First-principles data

With r²SCAN, we obtain for NbCo4Ag (#216) a total magnetic moment per atom of 0.97 μ_B/atom.
With r2SCAN+U, we obtain for RbBa2Cr2F11 (#139) a dNN(Cr–F) of 1.90 angstrom, a dNN(Ba–F) of 2.77 angstrom and a dNN(Rb–F) of 3.05 angstrom.
Calculations on Ca7Ge3N2 (#65) with r²SCAN yield a N_3d(EF) of Ca in states/(eV·Ca atom) of 0.077, a N_4s(EF) of Ge in states/(eV·Ge atom) of 0.036, a N_4p(EF) of Ge in states/(eV·Ge atom) of 0.35 and a N_2p(EF) of N in states/(eV·N atom) of 0.040.
With r²SCAN, we obtain for Y3InGa3 (C2/m) a Vzz at the In nucleus of 6.03 ×10²¹ V/m², an EFG asymmetry parameter η at the In site of 0.90, an In quadrupolar coupling constant CQ (absolute value) of 113 MHz and a highest pure quadrupole resonance frequency of indium of 17.5 MHz.